Q: What does HSE06 on r2SCAN geometries give for an In atom (neighbours O at 2.08, 2.11, 2.17, 2.17, 2.29 and 2.59 Å; nearest metal In at 3.18 Å; 5.01 Å from the defect) at an O vacancy (charge +1; the missing O was bonded to 4 In; nearest metals In at 2.2 Å, In at 2.3 Å, In at 2.5 Å, In at 2.5 Å and Ga at 3.5 Å) in low-density a-InGaZnO$_{4}$ model with ρ = 5.53 g·cm⁻³ (remark: not checked against measurements; a learned potential made the glass; this method's Ga and In couplings were 30 to 70% too small in two measured radicals; the isotropic part lacks core polarization; this form is never the stable one in HSE06)?
A: The A$_{iso}$(¹¹⁵In) is 95.0 MHz, the ¹¹⁵In hyperfine coupling tensor principal component (smallest in magnitude) is 91.0 MHz, the A$_{mid}$(¹¹⁵In) (hyperfine principal value of intermediate magnitude) is 91.0 MHz and the strongest principal hyperfine coupling to the indium-115 nucleus is 101 MHz.

Task: estimate the harmonic transition-state theory on r2SCAN+rVV10//rev-vdW-DF2 result for BHOH(ads) → BOH(ads) + H(ads) on the Mo(111) surface (remark: the same calculation in rev-vdW-DF2 missed its lab check on barriers).
Answer: log10 of the forward rate constant in s⁻¹ at 200 °C 11.2, log10 of the forward rate constant in s⁻¹ at 300 °C 11.5, log10 of the forward rate constant in s⁻¹ at 400 °C 11.8 and log10 of the reverse rate constant in s⁻¹ at 300 °C, per site at unit coverages 10.1

Task: estimate the transition-state theory on optB88-vdW//r2SCAN+rVV10 result for (ethylcyclopentadienyl)(pyrrolyl)ruthenium adsorbed on a full inhibitor layer of bis(dimethylamino)dimethylsilane (bound by SiMe2(NMe2)2 → SiC6H17N2* + ½ H2; 1.9 per nm²), less one molecule per cell, on bare ruthenium(0001) (supercell area of 1.57 nm²) (remark: not checked against measurements; with estimated vibrations).
Answer: Arrhenius parameter E$_{a}$ of molecular desorption at 250 °C 1.60 eV, base-10 logarithm of the rate constant for desorption of the intact molecule in s⁻¹ at 150 °C -1.0, base-10 logarithm of the rate constant for desorption of the intact molecule in s⁻¹ at 250 °C 2.7 and base-10 logarithm of the rate constant for desorption of the intact molecule in s⁻¹ at 350 °C 5.1

Q: What does LAK on r2SCAN geometries give for an O atom (bonded to 3 In; 3.03 Å from the defect) at an O vacancy (charge 0; the missing O was bonded to 3 In; nearest metals In at 1.9 Å, In at 2.0 Å, In at 2.3 Å, In at 3.5 Å and In at 3.8 Å) in amorphous In-Ga-Zn oxide (In:Ga:Zn = 10:1:1) (remark: such values missed their lab check; a learned potential made the glass; it may ionize in a larger cell)?
A: The ¹⁷O quadrupole coupling constant (C_Q) is 5.80 MHz.

Q: What does a collision-limit estimate on CCSD(T)//PBE0-D3(BJ) give for the gas-phase reaction GeCl3(OMe) → GeCl3 + OMe (remark: not checked against measurements)?
A: The maximum possible log10 k∞ at 200 °C, k∞ in s⁻¹ is -22.0, the maximum possible log10 k∞ at 300 °C, k∞ in s⁻¹ is -14.9 and the maximum possible log10 k∞ at 400 °C, k∞ in s⁻¹ is -9.9.

Q: What does r2SCAN+rVV10 give for imidazole adsorbed on hydroxylated monoclinic ZrO2(-111), with 4.5 bridging OH per nm² (associative (non-dissociative) adsorption at 0.75 nm⁻²)?
A: The q$_{ads}$ (Bader, net) is 0.05 e and the adsorption-induced change in vacuum level, ΔE$_{vac}$ is -1.00 eV.

Task: estimate the ωB97X-D3(BJ) result for gaseous EtSH (name: ethanethiol).
Answer: zero-point vibrational energy 2.058 eV

Task: estimate the HSE result for P on Si's site with added H near the interface of HfO2/SiO2 on Si0.75Ge0.25(001) strained to Si (d = 3.1 Å into Si$_{0.75}$Ge$_{0.25}$, measured from interface 1 (SiO$_{2}$ on the upper (001) face of Si$_{0.75}$Ge$_{0.25}$)) (remark: one site in one model; the passivant doesn't stay bonded at the defect).
Answer: net magnetic moment (spin only) in charge state +2 0.00 μ_B

Q: What does r2SCAN+rVV10 give for isopropoxodimethylaluminium adsorbed on bare tungsten(110) (supercell area of 1.13 nm²)?
A: The molecular adsorption energy (negative if bound) is -3.00 eV.

Task: estimate the r2SCAN+rVV10 result for zinc blende Al0.67Sc0.33N with B on 4.17% of the cation sites (stress-free, one quasi-random Al30Sc16B2N48 cell).
Answer: average AIM (Bader) charge of Al 2.48 e, average AIM (Bader) charge of Sc 1.86 e, average AIM (Bader) charge of B 2.15 e and average AIM (Bader) charge of N -2.26 e

Task: estimate the r2SCAN-D4//PBE0-D3(BJ) result for the gas-phase reaction Cu(acac) + H2O → Cu(OH) + Hacac (acac: acetylacetonato) (remark: not checked against measurements).
Answer: reaction enthalpy at 298 K 112.4 kJ mol⁻¹

Q: What does HSE06 (relaxed in HSE06) give for a substitutional fluorine impurity (F_O) in amorphous In-Ga-Zn-O of composition In:Ga:Zn = 1:3:2 (Ga–O bond distances of 1.87, 1.87 and 1.88 Å at this oxygen site before the defect is introduced) (remark: a learned potential made the glass; not checked against measurements; one site in one model)?
A: The E$_{c}$ − ε(+/−) is -0.52 eV.

Task: estimate the r²SCAN result for an O atom (bonded to 1 Ga and 2 Zn; 2.68 Å from the defect) at interstitial H (charge -1; as H on metal; nearest metals Zn at 1.6 Å, Zn at 1.8 Å, Ga at 2.8 Å, Ga at 2.9 Å and Ga at 3.1 Å) in amorphous Ga-Zn oxide (Ga:Zn = 1:2) (remark: such values missed their lab check; a learned potential made the glass; usually not the lowest form at this charge).
Answer: ¹⁷O quadrupole coupling constant (C_Q) 5.38 MHz and asymmetry η$_{Q}$ of the quadrupole coupling tensor 0.45

Q: What does harmonic transition-state theory on rev-vdW-DF2 give for the conversion of Si$_{3}$H$_{8}$* + F* into SiH$_{3}$SiH$_{2}$SiH$_{2}$* + HF* on the Si-terminated PtSi(011) slab (bulk cell with b < a < c) (remark: this method missed its lab check on barriers; only an estimate, as no saddle converged)?
A: The common logarithm of the rate constant of the forward reaction in s⁻¹ per site, at 200 °C and unit coverages is -5.7, the common logarithm of the rate constant of the forward reaction in s⁻¹ per site, at 300 °C and unit coverages is -2.5, the common logarithm of the rate constant of the forward reaction in s⁻¹ per site, at 400 °C and unit coverages is -0.3 and the log10 of the reverse rate constant in s⁻¹ at 300 °C, per site at unit coverages is 4.3.

Q: What does harmonic transition-state theory on r2SCAN+rVV10//rev-vdW-DF2 give for the reaction SiClOCH(CH2N(CH3)2)(CH3)* → SiOCH(CH2N(CH3)2)(CH3)* + Cl* on Ni/Si-terminated NiSi(010) (axes b < a < c) (remark: the same calculation in rev-vdW-DF2 missed its lab check on barriers; the surface itself rearranges)?
A: The log10 of the forward rate constant in s⁻¹ at 200 °C is 7.9, the log10 of the forward rate constant in s⁻¹ at 300 °C is 8.7, the log10 of the forward rate constant in s⁻¹ at 400 °C is 9.3 and the log10 of the reverse rate constant in s⁻¹ at 300 °C, per site at unit coverages is 7.0.

Task: estimate the rev-vdW-DF2 result for PdAl$_{2}$ (space group Fm$\bar{3}$m, #225).
Answer: nearest-neighbour Al-Al distance 2.962 Å and nearest Al–Pd separation 2.565 Å

Q: What does GGA-PBEsol give for 5-atom Ti cluster on clean W$_{2}$N(001) in the tetragonal β-Mo$_{2}$N structure type (lowest-energy isomer identified, without surface reaction) (remark: the same calculation in r2SCAN+rVV10 missed its lab check; a larger cell may hold a lower, longer shape; rests on an intact structure that is metastable against reacting with the surface; the surface is metastable, as it has a lower form)?
A: The energy released per atom when isolated adatoms aggregate into the cluster (positive if exothermic) is 0.48 eV, the energy to remove one atom from the cluster as an isolated adatom is 0.38 eV, the energy per atom above the bulk-metal reference is -0.14 eV, the energy released per atom on forming the adsorbed cluster from free gas-phase atoms (positive if exothermic) is 5.96 eV and the E$_{frag}$ (3 + 2 atoms, fragments adsorbed) is 1.21 eV.

Q: What does ωB97M-V//ωB97X-D3(BJ) give for the gas-phase dissociation GaH3(OH2)⁺ → GaH3⁺ (as loosely held pieces) + H2O (remark: not checked against measurements)?
A: The ΔE$_{diss}$(0 K) is 1.49 eV.

Task: estimate the DFT-LDA result for ZrO$_{2}$ (polar orthorhombic, Pca2_1) co-doped with La on 3.12% and Ga on 3.12% of cation sites, with charge-compensating vacancies on 1.56% of the O sublattice (fully relaxed at zero stress, one Zr$_{30}$LaGaO$_{63}$ special quasirandom structure, uniform switching path that exchanges the polar and spacer layers) (remark: not checked against measurements).
Answer: polarisation switching barrier 31.4 meV per formula unit, end-point energy difference of the switching path (final minus initial) at fixed dopant arrangement 19.6 meV per formula unit and c-axis spontaneous polarization, half the polarization change on switching 50.0 μC/cm²

Q: What does r2SCAN-D4//ωB97X-D3(BJ) give for the gas-phase electron-impact dissociative ionization In(NH$_{2}$)$_{2}$ + e⁻ → NH$_{2}$⁺ + In(NH$_{2}$) + 2e⁻ (remark: not checked against measurements)?
A: The 0 K thermochemical threshold energy is 12.33 eV.

Q: What does r2SCAN on HSE06 geometries give for B on Hf's site in monoclinic HfO2 (space group P21/c) (charge +1, spin 1, about C1 symmetry, nucleus: Hf with 7 O at 2.03 to 2.20 Å, 4.39 Å from the atom with the most spin) (remark: a lower, rearranged state exists; the isotropic part lacks core polarization)?
A: The Hf-177 isotropic HFCC is -11.7 MHz and the ¹⁷⁷Hf anisotropic hyperfine parameter b (A∥ = a + 2b) is -0.36 MHz.

Q: What does B2GP-PLYP-D3(BJ)//ωB97X-D3(BJ) give for the reaction InCl(OH)$_{2}$(g) + e⁻ → InCl(OH)⁺(g) + OH(g) + 2e⁻ (remark: not checked against measurements)?
A: The 0 K thermochemical threshold energy is 11.40 eV.

Q: What does r2SCAN with a full core hole give for an O atom (neighbours Zn at 1.93 Å (which has 4 O), Zn at 1.94 Å (4 O), In at 2.01 Å (5 O), Zn at 2.16 Å (5 O)) in amorphous In-Ga-Zn-O (In:Ga:Zn = 4:1:1) (sample 1, generated by quenching, no defect introduced, smeared by 1 eV, energy axis anchored to the peak position measured for ZnO) (remark: such values missed their lab check; a learned potential made the glass)?
A: The oxygen K-edge photoabsorption onset (defined by σ reaching 0.25 Mb) is 531.68 eV, the O K-edge XAS intensity-weighted average energy (IWAE, 528–548 eV) is 539.00 eV, the photon energy of the 1st of 3 absorption maxima at the oxygen K edge is 534.1 eV, the absorption peak position E$_{peak}$ at the O K edge (peak 2 of 3) is 537.5 eV and the energy of the 3rd of 3 peaks in the O K-edge XAS spectrum is 539.8 eV.

Task: estimate the ωB97M-V//ωB97X-D3(BJ) result for dissociative electron capture by gaseous YCl$_{2}$(NCO) to give YCl(NCO) + Cl⁻ (remark: not checked against measurements).
Answer: 0 K thermochemical threshold energy 1.77 eV

Q: What does B2GP-PLYP-D3(BJ)//ωB97X-D3(BJ) give for the gas-phase ion-pair formation e⁻ + LaH(NHMe)2 → La(NHMe)2⁺ (rearranged) + H⁻ + e⁻ (remark: not checked against measurements)?
A: The 0 K thermochemical threshold energy is 6.95 eV.

Q: What does DFT-LDA give for wurtzite-structure AlN containing 16.7 at.% zinc and 16.7 at.% titanium relative to total cations ((0001)-oriented film at 0% biaxial strain, single Al$_{32}$Zn$_{8}$Ti$_{8}$N$_{48}$ special quasirandom structure) (remark: not checked against measurements)?
A: The static dielectric constant perpendicular to c at fixed strain is 10.34 and the ε$_{zz}$ (static, z ∥ c) at constant strain is 12.98.

Q: What does transition-state theory on r2SCAN+rVV10 (no better than guessing on published processes) give for the initial uptake of MoOCl4 with no inhibitor on bare Cu(111) as against amorphous SiO$_{2}$ with 4.1 × 10¹⁴ OH/cm² (p$_{precursor}$ = 10 Pa) (remark: this method missed its lab check on sticking probabilities; first steps on ideal surfaces, not a film's selectivity; one patch of a glass that a learned potential made; the slab has a lower form; this approach missed its lab check on selectivity; uptake on Cu(111) may be too high)?
A: The log10 of the ratio of the uptake rate on Cu(111) to that on SiO$_{2}$ at 250 °C is 1.2, the log10 of the ratio of the uptake rate on Cu(111) to that on SiO$_{2}$ at 400 °C is 1.8 and the log10 of the ratio of the uptake rate on Cu(111) to that on SiO$_{2}$ at 550 °C is 2.3.

Q: What does detailed balance with unit sticking on optB88-vdW//rev-vdW-DF2 give for SiBr$_{3}$I/Mo$_{3}$Si(110) (Si-terminated) (remark: the same calculation in rev-vdW-DF2 missed its lab check on binding energies)?
A: The log10 of the desorption rate constant in s⁻¹ at 200 °C is 7.5, the log10 of the desorption rate constant in s⁻¹ at 300 °C is 9.1 and the log10 of the desorption rate constant in s⁻¹ at 400 °C is 10.2.

Q: What does transition-state theory on r2SCAN+rVV10 give for SiCl4 adsorbed on amorphous Si3N4 with 4.3 NH2 and 4.3 NH per nm² (1.16 nm² cell, gas at 10 Pa) (remark: not checked against measurements; includes a surface proton's move; one patch of a glass that a learned potential made; the slab has a lower form)?
A: The common logarithm of the fraction of sites occupied by the intact molecule at equilibrium at 250 °C, disregarding reactions is -3.7.

Q: What does r²SCAN give for Si vacancy in W5Si3 (space group I4/mcm) (remark: this method missed its lab check on diffusion in compounds)?
A: The migration energy along the c axis is 1.24 eV and the Q∥c (formation plus migration), stoichiometric crystal at 300 °C is 1.99 eV.

Q: What does r²SCAN give for the polar Pca2₁ phase of Hf$_{0.5}$Zr$_{0.5}$O$_{2}$ with 6.25 cat.% Y and compensating vacancies on 1.56% of O sites (single-domain (111) epitaxial film at +2% in-plane biaxial strain, single Hf$_{15}$Zr$_{15}$Y$_{2}$O$_{63}$ SQS, 1 ∥ long axis, 3 ∥ polarization defined relative to the fluorite phase) (remark: not checked against measurements)?
A: The elastic stiffness C$_{11}$ is 267 GPa, the elastic stiffness C$_{22}$ is 362 GPa, the elastic stiffness C$_{33}$ is 365 GPa, the elastic stiffness C$_{23}$ is 109 GPa, the elastic stiffness C$_{13}$ is 70 GPa and the elastic stiffness C$_{12}$ is 93 GPa.

Task: estimate the PBE0-D3(BJ)//ωB97X-D3(BJ) result for dissociative ionization of gaseous SiOBr into SiBr + O⁺ + 2 e⁻ by electron impact (remark: not checked against measurements).
Answer: 0 K thermochemical threshold energy 19.32 eV